Calculated properties

splitting of surface-bound BCl into adsorbed boron and chlorine atoms on Mo(321) | r²SCAN+rVV10//rev-vdW-DF2 (remark: not checked against measurements) | reaction energy (each species adsorbed separately): -0.88 eV
the reaction cyclo[C(CH2CH3)CHCH(O)CHCH]* → cyclo[C(CHCH3)CHCH(O)CHCH]* + H* on Ru(10-11) | optB88-vdW//rev-vdW-DF2 (remark: not checked against measurements) | reaction energy (each species adsorbed separately): -0.47 eV